{"compound": "InAl4As2Sb3", "space_group": "Cm", "method": "PET-OMAD-S+D3(BJ) (machine-learned potential)", "θD from the mean sound velocity [K]": 269.8}
{"compound": "Na2K3RbP2", "space_group": "P3m1", "method": "PBEsol", "θD from the mean sound velocity [K]": 239.6}
{"compound": "WMoGa2O8F2", "space_group": "P-4m2", "method": "PET-OMat-S (machine-learned potential)", "θD from the mean sound velocity [K]": 389.1}
{"compound": "Mn3Co2O8", "space_group": "P6_3mc", "method": "PBEsol", "remark": "not the ground state", "θD from the mean sound velocity [K]": 619.6}